Computed values

| Formula | Case | Functional | Remark | E_seg(Lu) vs. slab center, negative means segregation is favored [eV per Lu] |
|---|---|---|---|---|
| slab model of the tetragonal HfO2 (101) surface (P42/nmc, free-standing, 6 cation layers) | indexed on a 3.6 × 3.6 × 5.2 Å cell, bare, doped with 2 Lu for Hf and 1 O vacancy per 45 Å² cell, dopants in the second cation layer | LDA on r2SCAN+rVV10 geometries | the same calculation in r2SCAN+rVV10 missed its lab check; the doped film is only metastable; includes the doped film's leaving its phase with the dopants in the middle | -0.147 |